Simulation summary

## amorphous InGaZnO4 of low density (5.53 g/cm³), In atom (bonded to 5 O at 2.06 to 2.40 Å), defect-free, quenched sample 6
HSE06 on r²SCAN geometries results
remark: such values missed their lab check, which had only other elements; a learned potential made the glass
¹¹⁵In nuclear quadrupole coupling constant (C_Q): -329 MHz